Formula & Case & Method & Remark & Log10 of the forward rate constant in s⁻¹ (200 °C) & Log10 of the forward rate constant in s⁻¹ (300 °C) & Log10 of the forward rate constant in s⁻¹ (400 °C) & Log10 of the backward rate constant in s⁻¹ (300 °C, per site at unit coverages) \\
\hline
the reaction SiH3CH3* → SiH2CH3* + H* on Si-terminated tetragonal MoSi2(112) precovered with 12.1 O per nm² & 1.24 nm² cell & harmonic transition-state theory on r2SCAN+rVV10//rev-vdW-DF2 & the same calculation in rev-vdW-DF2 missed its lab check on clean surfaces' barriers; the surface itself rearranges; the layer has a lower arrangement that the search missed; may include a further rebuilding of the surface & -3.1 & -0.4 & 1.6 & -1.2 \\